At the HSE06 hybrid DFT level, GaTi7N2 in Fm-3m (remark: doubtful: it includes the strain energy of another functional's geometry) shows an E_f of -0.92 eV per atom.

At the SG4 level, InCsTe2 in I-4m2 shows an E_f of -0.61 eV per atom.

According to PBEsol+D3(BJ), In3Al2P4N in Imm2 (remark: doubtful: it includes the strain energy of another functional's geometry) has an E_f of -0.28 eV per atom.

At the AM05 level, Al3InN2P2 in P3m1 shows an E_f of -0.36 eV per atom.

According to RPA@r2SCAN, In2BNP2 in Cm has an E_f of -0.13 eV per atom.

At the GAM level, TiHfGe2 in P2/m shows an E_f of -0.44 eV per atom.

According to SevenNet-l3i5 (machine-learned potential), AlIn3AsBi3 in Pmm2 has an E_f of -0.03 eV per atom.

At the r2SCAN meta-GGA level, LiPt2Y in I4/mmm shows an E_f of -0.96 eV per atom.

At the GGA-PBEsol level, CdHf2C in R3m shows an E_f of -0.59 eV per atom.

At the GGA-PBEsol level, Y2ScInN4 in Pmmm shows an E_f of -1.37 eV per atom.

According to WC, Pt2VHf in Imma has an E_f of -0.61 eV per atom.

According to HSE06 hybrid DFT, GaIn2As3 in I-4m2 (remark: doubtful: it includes the strain energy of another functional's geometry) has an E_f of -0.38 eV per atom.